Simulation summary

DFT (r2SCAN) gives NbTaC₂ in C2/m, No. 12 (uniaxially strained by -0.8% along [001]) a density of states within about 0.2 eV of the Fermi level of 0.340 states/eV per atom, an energy relative to the unstrained cell of 1.112 meV/atom and a uniaxial stress, positive in tension of -3.955 GPa.

DFT (PBE) predicts that NiPtGeSi in Pm, No. 6 (-1.5% (010) biaxial strain, out-of-plane dimension fixed) has a density of states within about 0.2 eV of the Fermi level of 0.347 states/eV per atom, an energy relative to the unstrained cell of 7.201 meV/atom and a mean in-plane stress, positive in tension of -5.365 GPa.

DFT (r2SCAN) gives AlInAsSb in P3m1, No. 156 (uniaxially strained by -3% along [11-20]) a density of states within about 0.2 eV of the Fermi level of 0.017 states/eV per atom.

DFT (PBE) gives Ca₂Y₂CBi₂ in P-6m2, No. 187 (remark: doubtful) a density of states within about 0.2 eV of the Fermi level of 0.131 states/eV per atom.

PBE+D3(BJ) predicts that HfZrVN3 in P3m1 (on the lattice of HfZrTiN3) has a density of states within about 0.2 eV of the Fermi level of 0.521 states/eV per atom.

DFT (LDA) predicts that HgScPd₂ in Fm-3m, No. 225 has a density of states within about 0.2 eV of the Fermi level of 0.602 states/eV per atom.

DFT (PBEsol) gives ZnCuO₂ in P3m1, No. 156 a density of states within about 0.2 eV of the Fermi level of 0.642 states/eV per atom and a mean Fermi velocity of 2.211 10⁵ m/s.

PW91 gives Ni₂GeSi in P2₁/m, No. 11 (at p = 5 GPa) a density of states within about 0.2 eV of the Fermi level of 0.305 states/eV per atom.

r2SCAN+rVV10 gives CoCu in P-6m2 a density of states within about 0.2 eV of the Fermi level of 0.520 states/eV per atom, a mean Fermi velocity of 5.357 10⁵ m/s, a spin polarisation near the Fermi level of -45.29 % and a largest spin moment on one atom of 1.879 μB.

r2SCAN+SOC predicts that HfN in Fm-3m (on the lattice of NbN) has a density of states within about 0.2 eV of the Fermi level of 0.267 states/eV per atom and a mean Fermi velocity of 11.72 10⁵ m/s.

DFT (PBEsol) predicts that WTaC₂ in R-3m, No. 166 (-4.5% (10-10) biaxial strain, out-of-plane dimension fixed) has a density of states within about 0.2 eV of the Fermi level of 0.334 states/eV per atom, a mean Fermi velocity of 8.133 10⁵ m/s, an energy relative to the unstrained cell of 132.2 meV/atom and a mean in-plane stress, positive in tension of -49.72 GPa.

DFT (PBEsol) gives antiperovskite SnCo₃C (non-spin-polarized) a density of states within about 0.2 eV of the Fermi level of 1.185 states/eV per atom and an energy relative to the ferromagnetic start of 11.86 meV per Co atom.

DFT (LDA) predicts that VHI in P6₃/mmc, No. 194 (at p = 4 GPa) has a density of states within about 0.2 eV of the Fermi level of 1.109 states/eV per atom, a spin polarisation near the Fermi level of 99.98 % and a largest spin moment on one atom of 2.508 μB.

DFT (LDA) gives Pt₂Co₂SiGe in P-6m2, No. 187 a density of states within about 0.2 eV of the Fermi level of 0.732 states/eV per atom, a spin polarisation near the Fermi level of -11.00 % and a largest spin moment on one atom of 0.364 μB.

DFT (r2SCAN) predicts that Ru₃LaSi₂ in P6/mmm, No. 191 (under biaxial strain of +2% in the (10-10) plane) has a density of states within about 0.2 eV of the Fermi level of 0.909 states/eV per atom.

DFT (r2SCAN) gives SnIn₂CuO₆ in P-6m2, No. 187 (under biaxial strain of +0.5% in the (0001) plane) a density of states within about 0.2 eV of the Fermi level of 0.089 states/eV per atom, a spin polarisation near the Fermi level of -53.71 %, a largest spin moment on one atom of 0.710 μB, an energy relative to the unstrained cell of 0.385 meV/atom and a mean in-plane stress, positive in tension of 1.227 GPa.